Simulation summary

LDA run on rhombohedral Sc₂InAlO₆ in R3, -1% equibiaxial strain in (0001) (remark: doubtful) finished: hole effective mass (harmonic mean over directions) = 1.800 m_0
PBE+D4 run on orthorhombic Sr₂CaF₆ in Immm, P = 5 GPa (remark: doubtful) finished: hole effective mass (harmonic mean over directions) = 2.336 m_0
PBE+D3(BJ) run on tetragonal Al₃PAs₂ in I-4m2 finished: hole effective mass (harmonic mean over directions) = 0.277 m_0
WC run on SnGeSi2O8 in Cmm2 finished: hole effective mass (harmonic mean over directions) = 1.403 m_0
PBE run on α-Si₃N₄ in P31c, +4.5% shear, axes [1-100] and [0001] (remark: doubtful) finished: hole effective mass (harmonic mean over directions) = 1.387 m_0
r2SCAN+rVV10 run on PbSc2B2O7 in R32 (remark: doubtful) finished: hole effective mass (harmonic mean over directions) = 4.786 m_0
r2SCAN run on orthorhombic HfSn₂GeO₈ in Cmm2, -1.5% strain applied along the [100] axis finished: hole effective mass (harmonic mean over directions) = 1.576 m_0
LAK run on trigonal LaLuSc₂O₆ in P-3m1, +0.5% equibiaxial strain in (0001) finished: hole effective mass (harmonic mean over directions) = 2.093 m_0
PBEsol run on orthorhombic Ba₂LaTaO₆ in Pmm2, P = 2 GPa (remark: doubtful) finished: hole effective mass (harmonic mean over directions) = 2.514 m_0
PBE run on orthorhombic SrPbHfTiO₆ in Pmm2, -3.6% strain applied along the [100] axis finished: hole effective mass (harmonic mean over directions) = 0.497 m_0
PBE+D3(BJ) run on monoclinic GeSi₃O₈ in P2/m finished: hole effective mass (harmonic mean over directions) = 1.272 m_0
PBE run on Al4SbAs2P in P-42m finished: hole effective mass (harmonic mean over directions) = 0.220 m_0, isotropic shear modulus μ (Hill approximation) = 37.86 GPa, isotropic Young's modulus in the Voigt–Reuss–Hill (VRH) scheme = 95.10 GPa, C11 = 100.0 GPa, C12 = 47.27 GPa